Ta₂C in P3̄m1, No. 164, solute Ge atoms, rich limits from the elemental reference phases or the onset of spontaneous vacancy formation, neglecting secondary compound phases by RPBE on r2SCAN geometries (remark: the same calculation in r2SCAN missed its lab check) → equilibrium E_a for Ta-vacancy-assisted diffusion from the ground-state site, Ta-rich 8.22 eV, Q (V_Ta mechanism, equilibrium, C-rich, from the most stable site) 6.94 eV
TaN in P6̄m2, No. 187, solute Cd atoms, rich limits from the elemental reference phases or the onset of spontaneous vacancy formation, neglecting secondary compound phases by r2SCAN (remark: this method missed its lab check; a structure wasn't relaxed in its final electronic state) → equilibrium E_a for Ta-vacancy-assisted diffusion from the ground-state site, Ta-rich 6.59 eV, Q (V_Ta mechanism, equilibrium, N-rich, from the most stable site) 3.94 eV